DFT results

We ran LAK on r2SCAN geometries on an H atom (of a hydroxyl; nearest O at 0.963 and 2.88 Å; its O has In at 2.15 Å (which has 6 O), In at 2.23 Å (5 O)) at interstitial H (charge -1; as a hydroxyl; nearest metals In at 2.7 Å, In at 2.8 Å, Ga at 3.2 Å, In at 3.5 Å and Zn at 3.5 Å) in InGaZnO4 quenched into the amorphous state at 270 K ps⁻¹ (remark: such values missed their lab check, which had only other elements; a learned potential made the glass; it may ionize in a larger cell; metals trap two of the electrons, and in HSE06 such forms are almost never as stable as charge +1) and found that its ²H quadrupolar coupling constant (C_Q) is 0.319 MHz and its electric field gradient asymmetry parameter is 0.03. We ran rev-vdW-DF2//r2SCAN+rVV10 on the reaction O-AlCl2* + H2O → O-AlCl(OH)* + HCl (co-reactant's ligand exchange; following O-H* + AlCl3 → O-AlCl2* + HCl; the grafted Al is bonded to one O and one OH of the surface) on α-cristobalite SiO2(101) surface with a single-silanol density of 4.9 nm⁻² (1.63 nm² cell) (remark: not checked against measurements) and found that its energy of adsorption before reaction, with negative values for bound states is -0.95 eV, its overall reaction energy, from separated reactants to separated products is 0.20 eV, its E_rxn at the most stable site found (separated products vs. separated reactants) is 0.10 eV, its reaction energy ΔE, separated reactants → adsorbed products (before desorption) is -0.28 eV and its desorption energy of the gaseous product is 0.48 eV. We ran PBEsol on HSE06 geometries on the Mn_Si defect in diamond cubic Si (charge 0, spin 3/2, about C3v symmetry, nucleus: Si with 4 Si at 2.36 to 2.37 Å, 5.94 Å from the atom with the most spin, mean of 6 alike) (remark: may be spin-contaminated; the isotropic part lacks core polarization) and found that its ²⁹Si a_iso is 1.40 MHz and its anisotropic ²⁹Si hyperfine constant b (A∥ = a + 2b) is 0.55 MHz. We ran transition-state theory on r2SCAN+rVV10 on the reaction MoCl5 → MoCl4* + Cl* at a full inhibitor layer of 3-hexyne (bound by hexyne → C6H9* + ½ H2; 3.3 per nm²), less one molecule per cell, on pristine Mo(110) (1.54 nm² cell, gas at 10 Pa) (remark: not checked against measurements; an unconfirmed saddle; other bonds change too; with estimated vibrations) and found that its log10(k_rev/s⁻¹) at 400 °C is 6.6. We ran HSE06 on the Ni_Hf defect in m-HfO2 (net spin 1 μB at charge +1 and 2 μB at charge 0) (remark: the same atoms are lower as another defect; the spin is unsure; such values missed their lab check) and found that its Franck–Condon shift dFC in charge state +1, from the geometry of charge state 0 is 0.97 eV, its Huang–Rhys factor on the q = +1 potential energy surface, starting from the q = 0 structure is 20, its 1D effective phonon energy ħΩ, charge +1, +1/0 CCD is 42 meV, its Franck–Condon shift dFC in charge state 0, from the geometry of charge state +1 is 1.20 eV, its Huang–Rhys factor on the q = 0 potential energy surface, starting from the q = +1 structure is 27 and its 1D effective phonon energy ħΩ, charge 0, +1/0 CCD is 39 meV. When an Al atom (bonded to 3 N of the surface) of reacted AlCl3 (split into Al (on N) and 3 × Cl (on Si)) on bare (0001) face of beta-Si3N4 (coverage 0.67 per nm²) is calculated with HSE06 ΔSCF on r2SCAN+rVV10 geometries (remark: not checked against measurements; the surface is metastable, as it has a lower form; other products may be lower), the shift in Al 2p3/2 core ionisation energy relative to aluminum attached to 3 Cl in AlCl3 gas is -1.95 eV. We ran rev-vdW-DF2//r2SCAN+rVV10 on the reaction Ru(tmm)(CO)3 → Ru(tmm)(CO)2* + CO* (Ru(tmm)(CO)3 = tricarbonyl(trimethylenemethane)ruthenium) at a full inhibitor layer of iodoethane (bound by EtI → C2H4* + I* + ½ H2; 2.5 per nm²), less one molecule per cell, on pristine Ru(0001) (1.57 nm² cell) (remark: not checked against measurements; the inhibitors move aside, over an unknown barrier) and found that its reaction energy to the adsorbed products, relative to the separated reactants is -2.69 eV. When an O atom (bonded to 1 In and 3 Zn; 2.55 Å from the defect) at an O vacancy holding two H (charge +2; as one H on metal and a hydroxyl; the missing O was bonded to 1 In and 3 Zn; nearest metals Zn at 1.8 Å, In at 2.0 Å, Zn at 2.4 Å, Zn at 2.4 Å and In at 3.6 Å) in amorphous In-Ga-Zn oxide (In:Ga:Zn = 5:1:6) is calculated with r²SCAN (remark: not checked against measurements; a learned potential made the glass; includes a lasting rearrangement of the glass; without the cell's charged background, about 0.2 eV higher per unit of positive charge; with the core hole its sign may differ), the initial-state O 1s core-level binding energy shift relative to the O average in the defect-free film is 0.15 eV and the initial-state chemical shift of the O 1s XPS binding energy from the same atom's defect-free value is 0.21 eV. When Ru adatom on freestanding 1H-MoS2 (monolayer) with one Mo atom substituted by Re is calculated with RPBE on r2SCAN+rVV10 geometries (remark: the same calculation in r2SCAN+rVV10 missed its lab check), the E_bind at the most favourable binding site, free-atom reference, positive when bound is 3.15 eV, the transition-state energy relative to the isolated atom, for passage through the sheet is 0.27 eV, the relative energy of the deepest site (zero: adatom on pristine sheet) is -0.89 eV and the energy difference between the penetration transition state and an adatom on the pristine sheet, positive if the transition state is higher is 2.53 eV.